{"compound": "Mn8Ga3Ge", "space_group": "#38", "method": "HISS", "net moment [μB/atom]": 2.7}
{"compound": "SnSiS2Se2", "space_group": "#2", "method": "rev-vdW-DF2", "volume [Å³/atom]": 23}